Computed values

## Be2SnSiAs4 (I-4), C on As's site
HSE06 hybrid DFT results
(-/0) thermodynamic transition level above the valence band edge: 0.03 eV
(-/0) thermodynamic transition level below the conduction band edge: 1.28 eV

## trigonal BaGeTeO6 (P312, #149), Sb incorporated on the Ge sublattice (Sb_{Ge})
r2SCAN with HSE06 band edges results
remark: further charges may be stable
no. of unpaired electrons for defect charge +1: 0.00
no. of unpaired electrons for defect charge 0: 1

## C9H11Cd2NO13 (P-1), (001) surface, ending in H over 2 H (out of H2O), half a plane of H, O (out of H2O), O, HO and Cd
r2SCAN+rVV10 results
tensile surface stress τ averaged over in-plane directions: -0.1 N/m

## Y3NiIr2In3 (P-62m), dilute Ru solute
r2SCAN meta-GGA results
remark: it replaces Ir; with a chemical potential of -1.14 eV for the replaced atom
heat of solution ΔH_sol from the pure element: 0.08 eV

## triclinic ZnIn2Te3Se (P1, #1), Fe incorporated on the Zn sublattice (Fe_{Zn})
r2SCAN+rVV10 with HSE06 band edges results
remark: further charges may be stable
(0/+) thermodynamic transition level above the valence band edge: 0.30 eV
(0/+) thermodynamic transition level below the conduction band edge: 1.34 eV
(-/0) thermodynamic transition level above the valence band edge: 1.38 eV
(-/0) thermodynamic transition level below the conduction band edge: 0.26 eV

## ZnGa3ON3 (P1), O on N's site, site 1a at 0.15 0.33 0.44
r2SCAN with HSE06 band edges results
(0/+) thermodynamic transition level below the conduction band edge: 0.03 eV

## tetragonal LaCuOSe (lanthanum copper oxyselenide) (P4/nmm, #129)
r2SCAN meta-GGA results
computed band gap E_g: 1.84 eV
expt.: band gap = 2.82 eV (tetragonal, direct)

## cubic SnS2 (tin disulfide) (Fd-3m, #227), N incorporated on the S sublattice (N_{S}), optimal growth conditions for forming the defect
r2SCAN with HSE06 band edges results
defect formation energy of the +3 charge state for E_F at the valence band edge: 0.90 eV
defect formation energy of the +2 charge state for E_F at the valence band edge: 1.55 eV
defect formation energy of the 0 charge state for E_F at the valence band edge: 3.25 eV
defect formation energy of the -1 charge state for E_F at the valence band edge: 4.59 eV

## triclinic indium selenide (InSe3) (P1, #1), P incorporated on the Se sublattice (P_{Se}), Wyck. 1a, frac. coords. 0.98 0.73 0.35, most defect-favoring growth limit
r2SCAN+rVV10 with HSE06 band edges results
remark: further charges may be stable
energy of defect formation with the Fermi level at the gap centre: 0.62 eV

## orthorhombic cesium telluride (Cs2Te3) (Cmc21, #36), Cs vacancy (V_{Cs}), Wyck. 4a, frac. coords. 0 0.08 0, most defect-favoring growth limit
r2SCAN+rVV10 with HSE06 band edges results
energy of defect formation with the Fermi level at the gap centre: 0.99 eV

## h-boron nitride, C incorporated on the N sublattice (C_{N}), optimal growth conditions for forming the defect
r2SCAN+rVV10 with HSE06 band edges results
remark: further charges may be stable; The perfect crystal gains by a distortion that a defect or a carrier set off in another calculation, so it is probably unstable at 0 K, and these numbers are for the undistorted form
defect formation energy of the 0 charge state for E_F at the valence band edge: 1.81 eV
defect formation energy of the -1 charge state for E_F at the valence band edge: 4.27 eV

## monoclinic HfZrO4 (HZO) (Pc, #7), vacancy–H defect pair (V_{Hf}–H_{i}), compositionally ordered alloy
HSE06 hybrid DFT results
(3-/-) thermodynamic transition level above the valence band edge: 1.65 eV
(3-/-) thermodynamic transition level below the conduction band edge: 3.93 eV

## monoclinic C5H6N3NaO7 (P21/m, #11), (101) facet, Na termination above H2N
r2SCAN+rVV10 results
perpendicular relaxation of the outermost sodium atoms away from the slab's central plane: -0.58 Å

## orthorhombic yttrium nickel germanide (YNiGe) (Pnma, #62), (001) facet, NiGe termination above NiGe
r2SCAN meta-GGA results
workfunction: 4.66 eV

## Na3SmBr6 (R-3), Br vacancy, in the growth that favours it most
r2SCAN+rVV10 with HSE06 band edges results
defect formation energy of the +1 charge state for E_F at the valence band edge: -2.78 eV
defect formation energy of the 0 charge state for E_F at the valence band edge: 1.55 eV
defect formation energy of the -1 charge state for E_F at the valence band edge: 6.67 eV

## Nb0.75Ta0.25 (Im-3m, #229), disordered solid solution
r2SCAN meta-GGA results
volume: 18.0 A^3/atom

## TbTe3 (Cmcm), (010) surface, ending in 2 Te over Tb
r2SCAN+rVV10 results
workfunction: 4.98 eV

## tetragonal BeGeSb2 (I-42d, #122), (001) facet, a half layer of Sb termination above BeGe
r2SCAN+rVV10 results
tensile surface stress τ averaged over in-plane directions: 1.2 N/m

## orthorhombic rubidium silver vanadium sulfide (Rb2AgVS4) (Fddd, #70), (001) facet, Rb termination above 2 S, from the bulk band edges
r2SCAN+rVV10 results
EA: 3.07 eV

## monoclinic C10H8CoN2S2 (C2/c, #15), (001) facet, H (out of CHS) termination above H, C, CS (out of CHS) and C, from the bulk band edges
HSE06 hybrid DFT results
EA: 2.53 eV

## tetragonal NiSi3P4 (I-42m, #121)
r2SCAN meta-GGA results
enthalpy of formation: -0.30 eV atom⁻¹

## 9R-barium metasilicate, C incorporated on the O sublattice (C_{O}), 9e site (0.5, 0, 0)
HSE06 hybrid DFT results
remark: further charges may be stable
(2+/4+) thermodynamic transition level above the valence band edge: 1.81 eV
(2+/4+) thermodynamic transition level below the conduction band edge: 3.50 eV
(0/2+) thermodynamic transition level above the valence band edge: 2.36 eV
(0/2+) thermodynamic transition level below the conduction band edge: 2.95 eV
(-/0) thermodynamic transition level above the valence band edge: 2.75 eV
(-/0) thermodynamic transition level below the conduction band edge: 2.56 eV

## monoclinic TlSbP2S6 (P21, #4), As incorporated on the S sublattice (As_{S}), crystallographic site 2a located at 0.17, 0.41, 0.52
r2SCAN+rVV10 with HSE06 band edges results
ZPL position for hole capture by a center of charge -2: 2.26 eV
relaxation energy for hole capture in charge state -2: 0.62 eV
mean phonon energy E_ph for capture of a hole by the -2 charge state: 16 meV
lower bound to the Huang-Rhys S factor for hole capture at a centre in charge state -2: 39.0
ΔE_b (classical, nonradiative hole capture, q = -2): 1.09 eV
luminescence band maximum for radiative capture of a hole by the defect with charge -2: 1.64 eV

## AuSn2 (Pbca), (100) surface, ending in Sn over Sn and Au
r2SCAN meta-GGA results
perpendicular relaxation of the outermost tin atoms away from the slab's central plane: 0.09 Å

## cubic perovskite barium bismuthate, neutral Ba vacancy (V_{Ba}), Ba-rich chemical potentials
r2SCAN meta-GGA results
remark: Another defect let the crystal relax to a form that is 4 meV per atom lower, so the crystal may be unstable, though in a metal so small a gain may come from the sampling of k-points
energy of formation: 5.93 eV

## YAuIn (P-62m), (0001) surface, ending in Y3Au over Au2In3
r2SCAN meta-GGA results
workfunction: 3.13 eV

## zinc-blende gallium antimonide, Zn–vacancy defect pair (Zn_{Ga}–V_{Sb})
r2SCAN meta-GGA results
remark: v_Sb can rearrange into a lower defect
binding energy of the complex (positive = bound) for (Zn_{Ga}–V_{Sb})× formed from Zn_{Ga}′ + V_{Sb}•: 0.57 eV

## orthorhombic MgB4O7 (magnesium tetraborate) (Cmcm, #63), (210) facet, O (out of B3O6) termination above BO, B2O3 (out of B3O6), Mg, BO3 (out of B3O6), BO, B3O5 (out of B3O6) and Mg, from the bulk band edges
r2SCAN meta-GGA results
E_vac − E_VBM: 8.56 eV

## Cu2SiTe3 (Cc)
r2SCAN+rVV10 results
volume: 25.6 A^3/atom

## Sr6SnO8 (Fm-3m), Li on Sr's site
DD-RSH-CAM results
remark: further charges may be stable
(-/+) thermodynamic transition level above the valence band edge: 2.25 eV
(-/+) thermodynamic transition level below the conduction band edge: 3.44 eV

## La2ZnPtO6 (P21/c), Zn vacancy
DD-RSH-CAM results
remark: further charges may be stable
(2-/-) thermodynamic transition level above the valence band edge: 0.79 eV
(2-/-) thermodynamic transition level below the conduction band edge: 3.48 eV

## orthorhombic La2NiRhZn4 intermetallic (Amm2, #38), (001) facet, La termination above 2 Zn and Ni and, on the other side, La termination above 2 Zn and Rh
r2SCAN meta-GGA results
surface energy averaged over both terminations: 1.07 J m-2
directionally averaged mean tensile surface stress f: 1.3 N/m